Simulation summary

Within SevenNet-0 (machine-learned potential), V₅CrSi₂ (space group #115) is found to have a polycrystalline transverse sound velocity of 3.095 km/s and an elastic-constant Debye temperature TD of 444.7 K.